{"compound": "Ti2ZnAl3", "space_group": "P63/mmc", "system": "neutral Zn-on-Ti antisite, 36-atom cell, from the pure elements", "method": "HSE06", "remark": "doubtful: it includes the strain energy of another functional's geometry", "ΔEf [eV]": 1.53}
{"compound": "P2S3", "space_group": "Pmn21", "system": "sheet, 3 layers", "method": "LDA", "conduction band minimum below the vacuum level [eV]": 3.78}
{"compound": "tetragonal TaPt", "space_group": "P4/mmm, no. 123", "system": "(101) surface plane, 18.4 Å film", "method": "MGGAC", "workfunction [eV]": 4.93}
{"compound": "LiBaAs", "space_group": "P-6m2", "system": "Rb substituting for Ba, 1 in 8", "method": "r2SCAN", "calculated max. energy gap near EF [eV]": 1.106, "calculated ε(lowest unoccupied) − ε(highest occupied) [eV]": 0.000}
{"compound": "rhombohedral InAl4P3Sb2", "space_group": "R3m, no. 160", "system": "substitutional Ga impurity at the In site, 1 in 4", "method": "optB88-vdW", "calculated max. energy gap near EF [eV]": 0.385, "calculated ε(lowest unoccupied) − ε(highest occupied) [eV]": 0.385}
{"compound": "monoclinic In4Bi", "space_group": "C2/m, no. 12", "system": "(001) surface plane, 5.5 Å film", "method": "r2SCAN", "surface energy γ [J m⁻²]": 0.31}
{"compound": "tetragonal Mg3RhCu2", "space_group": "P4/mmm, no. 123", "system": "(110) surface plane, 6.6 Å film", "method": "v2-sregTM", "workfunction [eV]": 4.14}
{"compound": "triclinic CaLa2RhS4O2", "space_group": "P-1, no. 2", "method": "TM", "DOS near EF (about ±0.4 eV) [states/eV per atom]": 0.369}
{"compound": "wurtzite-stannite MgCu2SiSe4", "system": "substitutional W impurity at the Si site, 1 in 4", "method": "r2SCAN", "substitutional energy [eV]": 2.08}
{"compound": "monoclinic CuCdGaS3", "space_group": "Cm, no. 8", "method": "PET-OMat-S (machine-learned potential)", "V/N [Å³/atom]": 21.3}
{"compound": "monoclinic Ba2ThCu2S5", "space_group": "C2/m, no. 12", "system": "neutral S-on-Cu antisite defect, 30-atom cell", "method": "r²SCAN+D3(BJ)", "total spin moment ms of the cell [μB]": 1, "maximum spin magnetic moment on a single atom [μB]": 0.171}
{"compound": "tetragonal Sr3PbTe4", "space_group": "P4/mmm, no. 123", "method": "PBEsol", "harmonic average of the effective mass of holes over crystal directions [m₀]": 0.207, "G_Hill [GPa]": 21.73, "Hill Young's modulus EH [GPa]": 54.67, "C11 [GPa]": 66.84, "C12 [GPa]": 37.14}
{"compound": "SrAl2Te4", "space_group": "Cccm", "system": "neutral Al vacancy, 28-atom cell", "method": "PBEsol", "remark": "doubtful", "total spin moment ms of the cell [μB]": 0.331, "maximum spin magnetic moment on a single atom [μB]": 0.079}
{"compound": "cubic Sc2CoGa", "space_group": "Fm-3m, no. 225", "system": "(110) surface plane, 6.8 Å film", "method": "SOGGA", "remark": "not the ground state", "DOS near EF (about ±0.2 eV) [states/eV per atom]": 0.910, "spin polarization P close to the Fermi level [%]": 9.97, "maximum spin magnetic moment on a single atom [μB]": 0.950}
{"compound": "rhombohedral InGaZnO4", "space_group": "R3m, no. 160", "system": "substitutional Mn impurity at the Ga site, 1 in 4", "method": "r2SCAN", "total spin moment ms of the cell [μB]": 4, "maximum spin magnetic moment on a single atom [μB]": 3.399}
{"compound": "orthorhombic AgCu3", "space_group": "Imma, no. 74", "system": "(001) surface plane, 7.4 Å film", "method": "PBEsol", "surface energy γ [J m⁻²]": 1.27}